First-principles data

## Zr4YO9 [P1], neutral vacant oxygen site (VO) (site 2 of 9), 28-atom cell
r2SCAN results
density of states within about 0.4 eV of the Fermi level: 0.134 states/eV per atom

## W2NbTa3C3 [P3m1], neutral tantalum self-interstitial (Ta_i), 36-atom cell
r2SCAN results
density of states within about 0.4 eV of the Fermi level: 0.352 states/eV per atom

## CuYMg [C2/m], tin replacing magnesium (SnMg), 1 in 12
MGGAC results
density of states within about 0.4 eV of the Fermi level: 0.653 states/eV per atom

## USbTe [P4/nmm], hafnium replacing uranium (HfU), 1 in 8
r2SCAN results
density of states within about 0.4 eV of the Fermi level: 0.781 states/eV per atom
spin polarisation near the Fermi level: 75.34 %
net spin moment of the cell: 19.29 μB
largest spin moment on one atom: 2.671 μB

## Mo9Pt2Ag [P2/m]
PBEsol results
density of states within about 0.4 eV of the Fermi level: 0.783 states/eV per atom

## BiZrHf [I4mm], neutral vacant zirconium site (VZr), 27-atom cell
PBEsol results
density of states within about 0.4 eV of the Fermi level: 0.713 states/eV per atom

## fluorite-type PtAl2 [Fm-3m], Sb substituting for Pt, 1 in 16
PBEsol results
density of states within about 0.4 eV of the Fermi level: 0.364 states/eV per atom

## BaSi2 [P6/mmm], cesium replacing barium (CsBa), 1 in 12
r2SCAN results
density of states within about 0.4 eV of the Fermi level: 0.505 states/eV per atom

## Ta2LaN4 [Cmcm], yttrium replacing lanthanum (YLa), 1 in 6
r2SCAN+SOC results
density of states within about 0.4 eV of the Fermi level: 0.164 states/eV per atom

## Hf5Se4 [I4/m], neutral vacant hafnium site (VHf) (13-fold site), 27-atom cell
r2SCAN results
density of states within about 0.4 eV of the Fermi level: 0.535 states/eV per atom

## 6R-TaSe2 [R3m], calcium replacing tantalum (CaTa) (site 2 of 2), 1 in 8
HISS results
density of states within about 0.4 eV of the Fermi level: 0.321 states/eV per atom

## AgMg3Ca2 [P63/mmc]
PBEsol results
density of states within about 0.4 eV of the Fermi level: 0.625 states/eV per atom

## SnTiS2Se2 [Cm], neutral sulfur on the titanium site (STi), 36-atom cell
r2SCAN+SOC results
remark: doubtful: the average over energy may be far from the value at the Fermi level itself, and can even change the other way
density of states within about 0.4 eV of the Fermi level: 0.150 states/eV per atom

## GaTi3Zr3Sb2 [P-62m], neutral antimony self-interstitial (Sb_i), 27-atom cell
TM results
density of states within about 0.4 eV of the Fermi level: 0.702 states/eV per atom

## Zr5Ge3N [P63/mcm]
r2SCAN results
density of states within about 0.4 eV of the Fermi level: 0.430 states/eV per atom

## Bi5La3Mg [P63/mcm], cadmium replacing bismuth (CdBi) (8-fold site), 1 in 20
vdW-DF2 results
density of states within about 0.4 eV of the Fermi level: 0.589 states/eV per atom

## In3Te4 [P-43m], Bi substituting for In, 1 in 12
HSE06 results
density of states within about 0.4 eV of the Fermi level: 0.272 states/eV per atom

## Mn3Fe2Co6Ge [Imm2]
r2SCAN results
density of states within about 0.4 eV of the Fermi level: 0.541 states/eV per atom
spin polarisation near the Fermi level: 25.96 %
largest spin moment on one atom: 3.275 μB
energy of mixing from Mn5Co6Ge and Fe5Co6Ge in the Immm structure: -17.02 meV/atom

## Co6MnP4 [P-6m2]
HSE06 results
density of states within about 0.4 eV of the Fermi level: 0.209 states/eV per atom
spin polarisation near the Fermi level: 42.23 %
largest spin moment on one atom: 4.210 μB

## Zr2RuPt3Si4 [P-4m2], neutral Ru-on-Pt antisite (4-fold site), 30-atom cell
r2SCAN results
density of states within about 0.4 eV of the Fermi level: 0.461 states/eV per atom

## Ti2HfC3 [I4/mmm], neutral vacant carbon site (VC) (next to 4 Hf and 2 Ti), 30-atom cell
r2SCAN results
density of states within about 0.4 eV of the Fermi level: 0.169 states/eV per atom

## Sn3AgPd5 [P63/mcm], neutral vacant palladium site (VPd) (11-fold site), 36-atom cell
HSE06 results
density of states within about 0.4 eV of the Fermi level: 0.278 states/eV per atom

## In2Sc2La2O [I4/mmm], neutral vacant indium site (VIn), 35-atom cell
LDA results
density of states within about 0.4 eV of the Fermi level: 0.810 states/eV per atom

## Mo2Rh5Co [Amm2]
PBEsol results
density of states within about 0.4 eV of the Fermi level: 0.817 states/eV per atom
spin polarisation near the Fermi level: 0.89 %
largest spin moment on one atom: 0.692 μB